According to rev-vdW-DF2, an atomically thin sheet of Sn5GeS3Se3 has a calculated band gap of 1.1 eV.
At the DFT-HSE06 level, an atomically thin sheet of Hf4Se3STe4 (remark: doubtful: the step to a band edge, which was taken from another method's bands, may not hold here) shows a calculated band gap of 0.3 eV.